Simulation summary

compound; symmetry; functional; E_f [eV atom⁻¹]
RbClF; I4/mmm; DFT-HSE06; -1.86
Zr2ZnN; Cmcm; MACE-MPA-0 (machine-learned potential); -1.05